Simulation summary

Within PBEsol on HSE06+D3(BJ) geometries, an O dangling bond (backed by three Hf) (charge +1; 1.5 Å into the amorphous HfO2 from the interface; nearest its centre are O at 0.0 Å, O at 1.5 Å and Hf at 2.2 Å) in a stack of amorphous HfO2 on monolayer WS2 (remark: atoms' shifts narrowly missed their lab check; one small model of the interface; the defect has rebonded away from its first site) is found to have an initial-state shift in the 1s binding energy of one oxygen atom caused by the defect centered 0.0 Å away of 2.08 eV, an initial-state shift in the 1s binding energy of one oxygen atom caused by the defect centered 1.5 Å away of 3.23 eV, an initial-state shift in the 4f binding energy of one hafnium atom caused by the defect centered 2.2 Å away of 0.19 eV, an initial-state shift in the 4f binding energy of one hafnium atom caused by the defect centered 2.3 Å away of 0.11 eV, an initial-state shift in the 1s binding energy of one oxygen atom caused by the defect centered 2.7 Å away of 0.22 eV and an initial-state O 1s core-level shift (CLS) in binding energy due to the defect for a single atom at 2.9 Å from its centre (lower in value of 2 inequivalent sites there) of 0.16 eV. Within ωB97X-D3(BJ), the transition state of the gas-phase oxidative addition RuCl2(CO)2 + CH4 → RuH(CH3)Cl2(CO)2 (singlet path, step 2 of 2) is found to have a magnitude of ν$_{imag}$ of 295 cm^-1 and a Hirshfeld charge of the first reactant fragment of 0.01 e. Within DFT-HSE06, Mg on Si's site next to interstitial F in 4H-SiC (space group P63mc) (in its lowest form at each charge) (remark: the spin is unsure; not checked against measurements) is found to have a ΔE^f (q = +1, E$_{F}$ = E$_{v}$, hydrostatic, ΔV/V$_{0}$ = -1.5%) of 332 meV, a ΔE^f (q = +1, E$_{F}$ = E$_{v}$, hydrostatic, ΔV/V$_{0}$ = +1.5%) of -325 meV, a change in defect formation energy at -2% biaxial strain in the (001) plane for charge state +1, with the Fermi level at the VBM of 646 meV, a change in defect formation energy at +2% biaxial strain in the (001) plane for charge state +1, with the Fermi level at the VBM of -523 meV, a change in defect formation energy at -1% strain under uniaxial stress along [100] for charge state +1, most favorable orientation, Fermi level at the VBM of 174 meV and a change in defect formation energy at +1% strain under uniaxial stress along [100] for charge state +1, most favorable orientation, Fermi level at the VBM of -91 meV. Within DFT-PBEsol, Li+Ta co-substituted AlN in the zinc blende structure (cation site fractions: Li 16.7%, Ta 16.7%) (0 GPa, Al$_{32}$Li$_{8}$Ta$_{8}$N$_{48}$ quasirandom supercell, single configuration) (remark: not checked against measurements) is found to have an energy difference from the wurtzite phase, E − E$_{wurtzite}$ of 47.1 meV per formula unit.